First-principles data

Lu substituting for Y (next to 6 S) in Y6Se2S3 (C2/m) (1 in 18) was studied in DFT (PBEsol), where its substitution energy equals 0.41 eV. D019 Co₃Pt (0001) (No. 194) (6.1 Å slab) was studied in DFT (r2SCAN), where its magnetic moment equals 1.56 μB/atom. Within DFT-LDA, Pb3Se2Br2 (P-1) is found to have a calculated band gap of 1.15 eV. In experiments on Pb3Se2Br2 (cubic), the band gap is 1.48 eV. Within DFT (PBEsol), Ni substituting for Ru (8-fold site) in Ru2RhCoAl4 (R3m) (1 in 8) is found to have a substitution energy of -0.32 eV. A Hg dopant on a Cd site in Cu₂CdSiSe₄ (No. 31) (on 1 of 4 sublattice sites) was studied in hybrid DFT (HSE06), where its calculated widest gap near the Fermi level equals 1.412 eV and its calculated gap between filled and empty levels equals 1.412 eV. Within DFT (PBEsol), a Pd dopant on a Ni site (site 2 of 2) in α-NiMoO₄ (on 1 of 4 sublattice sites) is found to have a substitution energy of 2.03 eV. Within HSEsol, a (001) film of NiCu3 (about 13 Å thick ({10-10} on the underlying hexagonal axes), with In for the outermost Cu) is found to have a density of states within about 0.2 eV of the Fermi level of 0.282 states/eV per atom. Within DFT (r2SCAN), a Cd dopant on a Si site in Ta₂Si (tantalum silicide) (No. 140) (on 1 of 8 sublattice sites) is found to have a lattice constant a of 6.213 Å, a lattice constant c of 5.084 Å, a mean distance from the doped site to its 10 nearest neighbours of 2.702 Å and a change in volume per atom of 2.149 %.